* α-cristobalite SiO2(101) with 4.9 single silanols per nm², etch step (*O)2(*S)SiF + HF(g) + HF(g) → (*O)(*S)SiF2 + *OH + HF(g) (HF breaking the Si-O back bond, with a second HF as the proton's relay; S in place of one of the site's O neighbours), 1.63 nm² cell: r²SCAN+rVV10 r(Si-F) at the TS, bond formed 1.99 Å, r(F-H) at the TS, bond formed 1.16 Å, r(O-H) at the TS, bond formed 1.09 Å, r‡(F-H), shorter of two cleaved bonds 1.11 Å, F-H distance at the transition state, a bond that the reaction breaks, longer of two 1.31 Å, silicon-oxygen distance in the transition-state geometry, for the bond that breaks 1.73 Å